Formula; Space group; measured; Functional; Result
Mg2HgSnSe4; Pmm2; -; PBEsol; "density ρ 6.273 g/cm3; mean nearest-neighbour distance 2.755 Å; a-axis lattice constant 3.992 Å; length of lattice vector b 5.589 Å; unit-cell edge length c 8.112 Å; average Hg-site bond length (6 nearest neighbors) 2.906 Å"
tetragonal Ag2CuAlTe4; No. 82; -; r2SCAN; "density ρ 5.808 g/cm3; mean nearest-neighbour distance 2.610 Å; a-axis lattice constant 6.205 Å; unit-cell edge length c 12.13 Å; average Te-site bond length (4 nearest neighbors) 2.669 Å"
tetragonal HoIn2O4Cl; No. 123; -; PBEsol; "density ρ 6.674 g/cm3; mean nearest-neighbour distance 2.289 Å; a-axis lattice constant 3.841 Å; unit-cell edge length c 8.333 Å; average In-site bond length (4 nearest neighbors) 2.103 Å"
monoclinic Rh3Te4; No. 12; -; r2SCAN; "density ρ 8.755 g/cm3; mean nearest-neighbour distance 2.647 Å; a-axis lattice constant 13.02 Å; length of lattice vector b 3.979 Å; unit-cell edge length c 6.865 Å; lattice angle β of the conventional cell 119.1 °"
rhombohedral WHf4C5; No. 160; -; r2SCAN; "density ρ 10.58 g/cm3; mean nearest-neighbour distance 2.099 Å; a-axis lattice constant 3.577 Å; unit-cell edge length c 40.70 Å; average Hf-site bond length (4 nearest neighbors) 2.170 Å"
TaCu3; P63/mmc; -; r2SCAN; "density ρ 11.72 g/cm3; mean nearest-neighbour distance 2.581 Å; a-axis lattice constant 5.408 Å; unit-cell edge length c 4.158 Å; average Cu-site bond length (12 nearest neighbors) 2.646 Å"
C18H12N2O2; C2; -; r2SCAN+D3(BJ); "density ρ 1.425 g/cm3; mean nearest-neighbour distance 1.163 Å; a-axis lattice constant 15.56 Å; length of lattice vector b 7.940 Å; unit-cell edge length c 5.455 Å; lattice angle β of the conventional cell 94.72 °"
fluorite-type silicon dioxide; No. 225; SiO2 (phase not stated): density 2.65 g/cm³ (crystalline); HSE06; "density ρ 4.355 g/cm3; mean nearest-neighbour distance 1.952 Å; a-axis lattice constant 4.508 Å; d_min(Si–any atom) 1.952 Å"